Calculated properties

According to DFT (r2SCAN), Ca2CdCuO4 in Cmmm has a mean atomic volume of 13.0 Å³ per atom.
According to DFT (PBEsol), CdZn3Se4 in I-42m has a mean atomic volume of 23.7 Å³ per atom.
At the DD-RSH-CAM+SOC level, a neutral S vacancy defect (VS) (site 2 of 5) in S$_{10}$Sn$_3$Ti$_2$ in P-3m1 (45 atoms per supercell) shows a calculated largest energy gap near the Fermi level of 1.067 eV and a calculated gap between the highest occupied and lowest unoccupied levels of 1.067 eV.
According to DFT (r2SCAN), In3AsSb2 in C2/m has a cell length a of 6.090 angstrom, a unit-cell edge length b of 5.977 angstrom and a c-axis lattice parameter of 17.94 angstrom.
According to DFT (LDA), a neutral Hf-on-Pt antisite (HfPt) in HfPtS$_2$Se$_2$ in P-3m1 (24-atom supercell, referenced to the pure elements) (remark: doubtful: it includes the strain energy of another functional's geometry) has a defect formation energy of -2.60 eV.
At the DFT (r2SCAN) level, a (100)-oriented slab of BeSiTe$_4$Tl$_2$ (roughly 8 angstroms thick, using the ordered phase's crystallographic axes, outermost tellurium atoms replaced by selenium) shows a calculated VBM–CBM gap of 0.96 eV.
According to mBEEF, Pt2TeSe in P-6m2 has a mean atomic volume of 19.5 Å³ per atom.
According to DFT (r2SCAN), a neutral Li interstitial defect (Li$_{i}$) in Al$_2$BiO$_6$Ti in R3 (40 atoms per supercell) has a max. displacement of host atoms of 0.272 angstrom.
At the DFT (PBEsol) level, the (010) facet of PbSSeSn in Cm (thickness t = 6.3 Å) shows a calculated E$_g$ (direct) of 0.665 eV.
According to DFT (r2SCAN), the (110) facet of Pd$_4$Ti in I4/m (thickness t = 4.4 Å) has a surface energy γ of 1.91 J m-2.
According to r2SCAN-L, Mg$_2$Sn$_5$ in P4/mbm (remark: doubtful) has a density of electronic states g(E) within roughly 0.4 eV on either side of the Fermi level of 0.461 states/eV per atom.
At the DFT (PBEsol) level, Ga$_5$Zr$_3$ in Cmcm shows a density of electronic states g(E) within roughly 0.4 eV on either side of the Fermi level of 0.379 states/eV per atom.
According to DFT (LDA), a neutral Se vacancy (site 2 of 3) in TlAsSe3 in P21 (40-atom cell, from the pure elements) (remark: doubtful: it includes the strain energy of another functional's geometry) has a defect formation energy of 0.55 eV.
At the hybrid DFT (HSE06) level, a neutral Rh interstitial in ScRh3B in Pm-3m (35-atom cell, from the pure elements) (remark: doubtful: it includes the strain energy of another functional's geometry) shows a defect formation energy of 3.49 eV.
According to r2SCAN-L, Ir at the Zr position (IrZr) in cubic BaO$_3$Zr in Pm-3m (sublattice concentration 1/8) has a total spin moment per cell of 1 μ_B and a maximum local spin moment of 0.576 μ_B.
At the DFT (PBEsol) level, Hf$_3$N$_7$Ti$_2$Zr$_2$ in C2/m shows a density of electronic states g(E) within roughly 0.4 eV on either side of the Fermi level of 0.381 states/eV per atom, a shear modulus (VRH average) of 170.5 GPa, a VRH Young's modulus of 424.3 GPa and a Poisson's ratio (Voigt–Reuss–Hill average) of 0.244.